First-principles data

Q: What does GGA-PBEsol give for Mg2Sr2SiGe [Ima2]?
A: The isotropic aggregate VP is 4.944 km/s, the vt (polycrystal) is 3.010 km/s and the θD^el is 337.0 K.

Task: estimate the r²SCAN result for Ca2PdCuP2 [P-6m2] (+1% biaxial strain in the (0001) plane).
Answer: V/N 19.5 Å3/atom

Task: estimate the r²SCAN result for FeRuPt4Ni4 [P4mm] (+0.75% biaxial strain in the (110) plane).
Answer: electronic density of states near the Fermi level (within about 0.2 eV) 0.980 states/eV per atom, spin polarization near EF -42.10 % and highest spin magnetic moment among all atomic sites 3.125 μB

Task: estimate the GGA-PBEsol result for Zn7CdO8 [P3m1].
Answer: hole effective mass (harmonic mean over directions) 0.305 m₀

Task: estimate the HSE06 result for Nb3Mn [P4/nmm] (remark: not the ground state).
Answer: V/N 17.6 Å3/atom

Q: What does r²SCAN give for Ba3SrAu2O [Cmme]?
A: The electronic density of states near the Fermi level (within about 0.4 eV) is 0.760 states/eV per atom.

Task: estimate the LDA result for Ag3NiPt2 [C2/m].
Answer: electronic density of states near the Fermi level (within about 0.2 eV) 0.634 states/eV per atom

Task: estimate the PBEsol+SOC result for Pt3GdGe [P4mm].
Answer: magnetic moment per atom 1.39 μB per atom

Q: What does SevenNet-l3i5 (machine-learned potential) give for TaSc6O12 [R-3] (remark: without LO-TO splitting)?
A: The top zone-centre optical mode is 739 cm⁻¹.

Measurements on BiFeO3 (perovskite) find a saturation moment per atom of 0.01 μB (in a saturating field, 5 K, weak ferromagnetism of canted antiferromagnet, epitaxial film, SQUID magnetometry).
Q: What does PBEsol+U give for BiFeO3 [P4mm] (+2.4% uniaxial strain along [110])?
A: The magnetic moment per atom is 0.00 μB per atom.

Q: What does PBEsol+SOC give for trirutile VTa2O6 (+3% biaxial strain in the (001) plane) (remark: not the ground state)?
A: The magnetic moment per atom is 0.33 μB per atom.

Task: estimate the N12 result for AuAgK2Rb2P2 [Pm] (+1.5% biaxial strain in the (010) plane, other dimensions held).
Answer: calculated energy band gap 1.18 eV